Simulation summary

intermetallic Zr₂RuIn in P4/mmm, No. 123
functional: vdW-DF2
lowest zone-center optical phonon frequency (negative if imaginary): 68.04 cm-1

CdPbF6 in R-3
functional: DFT (PBEsol)
volume per atom: 16.3 Å³/atom

C16 Zr₂Ni in I4/mcm, No. 140
functional: DFT (PBEsol)
remark: without LO-TO splitting
highest optical phonon frequency at Γ: 226 cm-1

zirconium copper arsenide (Zr₂CuAs₄) in P4̄m2, No. 115, ε_biax = -1.5% in the (001) plane
functional: MACE-MPA-0 (machine-learned potential)
lowest zone-center optical phonon frequency (negative if imaginary): 81.55 cm-1

intermetallic SrRh₂Zn in R3̄m, No. 166
functional: DFT (PBEsol)
lowest zone-center optical phonon frequency (negative if imaginary): 49.62 cm-1
phonon-induced electrical resistivity parallel to the basal plane at 300 K: 31.26 micro-ohm cm
e-ph resistivity at 300 K (I ∥ c): 149.1 micro-ohm cm
electron-phonon coupling strength λ: 0.275
300 K electron mean free path: 10.06 nm

magnesium zinc selenide (MgZn₃Se₄) in P4̄m2, No. 115
functional: PBEsol0
computed band gap Eg: 3.14 eV

Na₃AgCl₃Br in Pm3̄m, No. 221
functional: DFT (PBEsol)
volume per atom: 22.2 Å³/atom

indium aluminum gallium antimonide (In₃AlGa₂Sb₆) in P31m, No. 157
functional: mBJ
CBM effective mass: 0.05 m_0

zinc copper silicide (Zn₄CuSi) in P4/mmm, No. 123
functional: hybrid DFT (HSE06)
formation energy per atom: 0.10 eV/atom

ZnPb2SnTe4 in P2/m
functional: SevenNet-l3i5 (machine-learned potential)
K0: 39 GPa

intermetallic VPd₂Au in P4/mmm, No. 123, +0.75% [100] uniaxial strain
functional: DFT (PBEsol)
lowest zone-center optical phonon frequency (negative if imaginary): 78.04 cm-1

HfTi4Mn in C2/m
functional: hybrid DFT (HSE06)
lowest zone-center optical phonon frequency (negative if imaginary): 119.8 cm-1